Computed values

At the HSE06 on r²SCAN geometries level, an O vacancy (charge +1; the missing O was bonded to 1 Ga and 2 Zn; nearest metals Ga at 1.6 Å, Zn at 1.9 Å, Ga at 3.0 Å, Zn at 3.2 Å and Ga at 3.7 Å) in InGaZnO4 (amorphous, low density, 5.53 g/cm³) (remark: not checked against measurements; a learned potential made the glass; this form is never the stable one in HSE06) shows a second-moment width √M2 of the full In, Ga and H ESR hyperfine envelope of 54.4 mT, a standard deviation of the complete electron paramagnetic resonance line shape from hyperfine coupling to all indium, gallium and hydrogen nuclei but the single largest contributor of 4.2 mT and a spin participation ratio (as a fraction of a cell of about 170 atoms) of 0.036.
At the ωB97M-V/SMD//B3LYP-D4 with 12 explicit outer waters plus a DLPNO-CCSD(T) correction found without them level, the aqueous deprotonation HS2O3⁻ → S2O3²⁻ + H⁺ (ligand, in any protonation state: thiosulfate) (remark: the method's mean absolute error on like measurements is 1.0 log units; a structure keeps a stray imaginary mode) shows a pKa (25 °C) of 2.3.
According to r²SCAN+rVV10, a shorted thin-film capacitor of wurtzite-structured AlN(0001) with Si-terminated CoSi2(001) as top and bottom electrodes (film thickness 8 cation planes, fluorite CoSi2 electrodes strained to the film, sharp interfaces, single domain) (remark: not checked against measurements) has a lowest eigenvalue of the in-plane strain tensor of the electrode matched to the film (tension positive) of -2.6 % and a first principal strain ε1 of the electrode lattice-matched to the film (tension positive) of 1.2 %.
According to ωB97X-D3(BJ), gaseous Si(nPr)Cl3⁻ (doublet, anion of: trichloro(propyl)silane) has a lowest spin population on an individual chlorine atom from Hirshfeld analysis of 0.05 and a most positive spin population of an individual chlorine atom from Hirshfeld analysis of 0.17.